Computed values

Q: What does HSE06 on r2SCAN geometries give for an In atom (neighbours O at 2.05, 2.10, 2.13, 2.13 and 2.25 Å; nearest metal Ga at 2.86 Å; 2.65 Å from the defect) at interstitial H (charge +1; as a hydroxyl; nearest metals In at 2.5 Å, In at 2.6 Å, In at 2.7 Å, Zn at 2.9 Å and Ga at 3.2 Å) in amorphous InGaZnO4 of low density (4.75 g/cm³) (remark: such values missed their lab check, which had only other elements; a learned potential made the glass)?
A: The ¹¹⁵In NMR quadrupolar coupling parameter C_Q is 330 MHz and the EFG asymmetry parameter η is 0.39.